Computed values

Calculations on Mg_Cr (12-fold site) in A15 Cr (3.12% Mg) with LDA yield a density of states within about 0.4 eV of the Fermi level of 0.888 states/eV per atom.
With N12, we obtain for As substituting for Ni in delta-Al3Ni2 (P-3m1) (1 in 18) a density of states within about 0.4 eV of the Fermi level of 0.256 states/eV per atom.
Calculations on MgPd2As (No. 62) with PBEsol yield a density of states within about 0.4 eV of the Fermi level of 0.328 states/eV per atom.
Calculations on neutral Vac_Si (site 6 of 6) in SnSi3C2Ge2 (No. 6) (32-atom cell) with LDA yield a density of states within about 0.4 eV of the Fermi level of 0.144 states/eV per atom.
With r²SCAN+rVV10, we obtain for Mo substituting for Ge in L12 Ni3Ge (Pm-3m) (25% Mo) a density of states within about 0.4 eV of the Fermi level of 0.667 states/eV per atom.
With HSE06, we obtain for BaV2P2 (No. 139) a density of states within about 0.4 eV of the Fermi level of 0.457 states/eV per atom.
With r²SCAN, we obtain for HfCuZn (No. 187) a density of states within about 0.4 eV of the Fermi level of 0.697 states/eV per atom.
With HSE06, we obtain for Ta3W2Mo4 (No. 164) a density of states within about 0.4 eV of the Fermi level of 0.416 states/eV per atom.
Calculations on Bi_Sn in Au4In2SnSb (No. 139) (1 in 4) with HSE06 yield a density of states within about 0.4 eV of the Fermi level of 0.362 states/eV per atom.
With SOGGA, we obtain for LaCuO3 (Imma) a density of states within about 0.4 eV of the Fermi level of 0.267 states/eV per atom.
Calculations on a neutral Ti vacancy (next to 6 Al, 6 Pd and 2 Ti) in Ti3Pd2Al2 (R-3m) (28-atom cell) with optB88-vdW yield a density of states within about 0.4 eV of the Fermi level of 0.817 states/eV per atom, a spin polarisation near the Fermi level of 8.54 %, a net spin moment of the cell of 7.422 μB and a largest spin moment on one atom of 1.201 μB.
Calculations on neutral Vac_Se (next to 6 Sc) in CaSc4Se5 (No. 12) (30-atom cell) with LDA yield a density of states within about 0.4 eV of the Fermi level of 0.556 states/eV per atom.
With r²SCAN+SOC, we obtain for TaMo7Ga4C4 (No. 39) (far pair) a density of states within about 0.4 eV of the Fermi level of 0.547 states/eV per atom.
With r²SCAN+rVV10+SOC, we obtain for Mg substituting for Hf in HfNi2Si2 (I4/mmm) (1 in 5) a density of states within about 0.4 eV of the Fermi level of 0.521 states/eV per atom.
Calculations on Sb_Hf in Hf2TiSe4Te2 (No. 12) (1 in 6) with r²SCAN+D3(BJ) yield a density of states within about 0.4 eV of the Fermi level of 0.251 states/eV per atom.
Calculations on PuGa6 (P4/nbm) with r²SCAN (remark: not the ground state) yield a density of states within about 0.4 eV of the Fermi level of 0.645 states/eV per atom, a spin polarisation near the Fermi level of 60.70 % and a largest spin moment on one atom of 5.190 μB.
With PBEsol, we obtain for SrRuO3 (No. 167) a density of states within about 0.4 eV of the Fermi level of 0.528 states/eV per atom, a spin polarisation near the Fermi level of -11.01 % and a largest spin moment on one atom of 1.103 μB. Experimentally, SrRuO3 (perovskite, Pnma) has an ordered moment of 1.4 μB (for Ru, neutron diffraction).
With PBEsol, we obtain for neutral Co_Si in CoNi3Si8 (No. 69) (24-atom cell) a density of states within about 0.4 eV of the Fermi level of 0.353 states/eV per atom, a spin polarisation near the Fermi level of -16.39 %, a net spin moment of the cell of 1.392 μB and a largest spin moment on one atom of 0.991 μB.
With HSE06, we obtain for Hf2Zr16Zn3N3 (P-1) (far pair) a density of states within about 0.4 eV of the Fermi level of 0.600 states/eV per atom.
Calculations on TiRuAl5 (No. 123) with r²SCAN-L yield a density of states within about 0.4 eV of the Fermi level of 0.427 states/eV per atom.
With HSE06, we obtain for Ni2MoGe3 (No. 26) a density of states within about 0.4 eV of the Fermi level of 0.201 states/eV per atom.
With r²SCAN, we obtain for neutral Vac_Pt in Rh3PtGa2 (No. 10) (24-atom cell) a density of states within about 0.4 eV of the Fermi level of 0.704 states/eV per atom.
With PBEsol, we obtain for YAg2Al2 (No. 69) a density of states within about 0.4 eV of the Fermi level of 0.505 states/eV per atom.
With rev-vdW-DF2, we obtain for Sn4ZrGeS12 (C2/m) a density of states within about 0.4 eV of the Fermi level of 0.234 states/eV per atom and an energy of mixing from Sn2GeS6 and Sn2ZrS6 in the P-3m1 structure of 25.83 meV/atom.